Calculated properties

formula & space group & system & functional & result \\
\hline
rhombohedral ordered In0.5Al0.5P0.5Sb0.375As0.125 & R3m & biaxial ε∥ = +0.5%, (0001) plane & r²SCAN & energy relative to the unstrained cell 0.582 meV/atom; mean in-plane stress, positive in tension 0.689 GPa \\
Ba2ZrSnO6 & P4/mmm & +1.2% biaxial strain in the (110) plane & SevenNet-0 (machine-learned potential) & energy relative to the unstrained cell 3.849 meV/atom; mean in-plane stress, positive in tension 3.341 GPa \\
Sn3SiO8 & Pmmm & +1% biaxial strain in the (010) plane & rigid-ion Morse (force field) & energy relative to the unstrained cell 3.212 meV/atom; mean in-plane stress, positive in tension 4.577 GPa \\
monoclinic SnGe2O6 & C2/c & biaxial ε∥ = +1%, (001) plane & GGA-PBEsol & energy relative to the unstrained cell 1.311 meV/atom; mean in-plane stress, positive in tension 1.546 GPa \\
orthorhombic lead titanium oxide & Amm2 & +1.5% biaxial strain in (001), no Poisson relaxation & SevenNet-l3i5 (machine-learned potential) & energy relative to the unstrained cell 5.354 meV/atom; mean in-plane stress, positive in tension 4.212 GPa \\
tetragonal ordered Zr0.2Ti0.8N & I4/m & biaxial ε∥ = -1%, (001) plane & GFN1-xTB (tight binding) & energy relative to the unstrained cell 2.156 meV/atom; mean in-plane stress, positive in tension -4.486 GPa \\
cubic barium tin oxide & - & biaxial ε∥ = +1%, (111) plane & GGA-PBEsol & energy relative to the unstrained cell 2.595 meV/atom; mean in-plane stress, positive in tension 3.042 GPa \\
orthorhombic ordered Ti0.5Hf0.5O2 & Cmmm & +1.6% biaxial strain in (001), no Poisson relaxation & SevenNet-l3i5 (machine-learned potential) & energy relative to the unstrained cell 7.998 meV/atom; mean in-plane stress, positive in tension 6.553 GPa \\
tetragonal ordered Sc0.5In0.5N & P4/mmm & under uniaxial strain of -1% in the [110] direction & LAK & energy relative to the unstrained cell 1.196 meV/atom; uniaxial stress, positive in tension -2.855 GPa \\
monoclinic TiMoN2O2 & C2/m & biaxial ε∥ = +0.5%, (010) plane & GGA-PBEsol & energy relative to the unstrained cell 0.605 meV/atom; mean in-plane stress, positive in tension 1.802 GPa \\
trigonal WSSe & P-3m1 & under uniaxial strain of -0.75% in the [11-20] direction & PBE+D3(BJ) & energy relative to the unstrained cell 0.715 meV/atom; uniaxial stress, positive in tension -1.620 GPa \\
WMoSe2Te2 & P-6m2 & +1.2% biaxial strain in the (0001) plane & LDA & energy relative to the unstrained cell 3.821 meV/atom; mean in-plane stress, positive in tension 2.349 GPa \\
SnGeSi2O8 & Pm & -2.25% biaxial strain in the (100) plane, other dimensions held & r²SCAN & energy relative to the unstrained cell 20.93 meV/atom; mean in-plane stress, positive in tension -16.21 GPa \\
L11 NiCu & R-3m & +2% biaxial strain in (0001), no Poisson relaxation & PET-OMat-S (machine-learned potential) & energy relative to the unstrained cell 11.04 meV/atom; mean in-plane stress, positive in tension 7.525 GPa \\
cubic ordered Ba0.5Sr0.5HfO3 & Fm-3m & biaxial ε∥ = -2.4%, (001) plane & MACE-MPA-0+D3(BJ) (machine-learned potential) & energy relative to the unstrained cell 20.89 meV/atom; mean in-plane stress, positive in tension -10.29 GPa \\
rhombohedral ordered Cd0.5Zn0.5MnTe2 & R3m & under uniaxial strain of +0.8% in the [11-20] direction & SevenNet-l3i5 (machine-learned potential) & energy relative to the unstrained cell 0.206 meV/atom; uniaxial stress, positive in tension 0.257 GPa \\